beta-Ga2O3 in C2/m, Hf on Ga's site next to a vacancy of Ga, charge 0, spin 1, on the Ga site with 4 O at a mean 1.84 Å and the Ga site with 4 O at a mean 1.84 Å, about C2h symmetry, nucleus: Ga with 4 O at 1.83 to 1.88 Å, 3.28 Å from the atom with the most spin, mean of 4 alike by DD-PBE0 on HSE06 geometries (remark: the isotropic part lacks core polarization) → isotropic ⁶⁹Ga hyperfine coupling a -1.40 MHz, axial ⁶⁹Ga hyperfine coupling b (A∥ = a + 2b) 0.20 MHz
GaN (gallium nitride), platinum substitutional on gallium (Pt_Ga), charge -1, spin 1, about C3v symmetry, nucleus: Ga with 4 N at 1.90 to 1.96 Å, 3.03 Å from the atom with the most spin, mean of 3 alike by DD-PBE0 on HSE06 geometries (remark: the isotropic part lacks core polarization) → isotropic ⁶⁹Ga hyperfine coupling a 20.3 MHz, axial ⁶⁹Ga hyperfine coupling b (A∥ = a + 2b) 1.91 MHz